Computed values

crystal & space group & case & theory & result \\
\hline
NiPd₃ & - & (0001) film, about 9 Å thick, with Zn for the outermost Pd & PBEsol+DMFT & largest lasting moment of a d shell in the paramagnet 0.424 μB; largest instantaneous moment of a d shell 1.000 μB; mass enhancement of the quasiparticles 1.931 \\
(010) VLiRb₂S₄ surface & #70 & 16.3 Å film & DFT (PBEsol) & ionization potential 5.1 eV \\